Simulation summary

GaSn<sub>2</sub>Bi [I-42d]
functional: HSE06 with spin-orbit coupling
HSE06 band gap reduction due to spin-orbit coupling: 0.00 eV

CdSnSb<sub>2</sub> [I-42d]
functional: HSE06 with spin-orbit coupling
HSE06 band gap reduction due to spin-orbit coupling: 0.17 eV

Li2SrBi2 [P4/nmm]
functional: HSE06 with spin-orbit coupling
HSE06 band gap reduction due to spin-orbit coupling: 0.00 eV

laitakarite (Bi<sub>4</sub>Se<sub>3</sub>)
functional: HSE06 with spin-orbit coupling
HSE06 band gap reduction due to spin-orbit coupling: 0.00 eV